Simulation summary

[DFT (PBE)] CrTiHfN3 (P3m1): formation energy = -1.29 eV per atom
[DFT (PBE)] GdLuGaAlO6 (Cm), with the lattice vectors of LuInGaAlO6: mean distance to the nearest neighbour = 1.966 Å, mean distance from the Gd site to its 4 nearest neighbours = 2.212 Å
[DFT (PBE)] cubic LaScO3: density = 5.685 g/cm³, mean distance to the nearest neighbour = 2.207 Å, lattice constant a = 4.076 Å, shortest distance from Sc to another atom = 2.038 Å [measured: LaScO3 (perovskite, Pnma): density 5.786 g/cm³ (from unit-cell volume)]
[r2SCAN+rVV10] SrSnO2 (P4mm) (remark: without LO-TO splitting): highest zone-center phonon frequency = 415 cm⁻¹
[optB86b-vdW+U] GdTlSeTe (R3m): largest spin moment on one atom = 6.878 μB
[PET-OMAD-S (machine-learned potential)] ZrSnSe3Te, 2D sheet, under an in-plane biaxial strain of +1.5%: energy relative to the unstrained cell = 3.820 meV/atom, mean in-plane stress, positive in tension = 0.923 N/m
[r2SCAN+rVV10] Zr3Si3N8 (R3): hole mass (harmonic mean over directions) = 1.532 m_e
[r2SCAN meta-GGA] hcp Cu (P6_3/mmc): bulk modulus = 161 GPa [measured: Cu (fcc, Fm-3m): bulk modulus 137 GPa (298 K)]
[DFT (PBE)] CdHgSeTe (P3m1) (remark: doubtful): elastic constant C44 = 10.94 GPa, Poisson's ratio (Hill average) = 0.357, longitudinal speed of sound in a polycrystal = 2.907 km/s, transverse speed of sound in a polycrystal = 1.371 km/s, elastic Debye temperature = 142.7 K
[PET-OMAD-S (machine-learned potential)] TaWMoAs3 (P-6m2): shear modulus (Hill average) = 98.65 GPa, Young's modulus (Hill average) = 252.3 GPa, elastic constant C11 = 256.0 GPa, elastic constant C12 = 110.8 GPa, elastic constant C13 = 167.4 GPa, elastic constant C33 = 376.6 GPa
[DFT (PBE)] TiMoSi4 (Amm2) (remark: doubtful: it includes the strain energy of another functional's geometry): formation energy = -0.30 eV per atom
[DFT (PBEsol)] ZrTa6C7 (R-3m), uniaxial strain ∥ [0001]: -1%: density of states within about 0.4 eV of the Fermi level = 0.294 states/eV per atom, energy relative to the unstrained cell = 1.641 meV/atom, uniaxial stress, positive in tension = -4.730 GPa
[r2SCAN meta-GGA] WMo2 (P-3m1), with the lattice vectors of NbMo2 (remark: doubtful): mean Fermi velocity = 7.755 10⁵ m/s
[r2SCAN meta-GGA] SnSi2 (P-3m1), with the lattice vectors of GeSi2: mean distance to the nearest neighbour = 2.336 Å, mean distance from the Sn site to its 4 nearest neighbours = 2.572 Å
[HSE06@PBE] InSbO4 (P3_121): calculated smallest direct gap = 3.329 eV
[MACE-MPA-0 (machine-learned potential)] Co4SiGe3 (Cm): volume = 12.9 Å³ per atom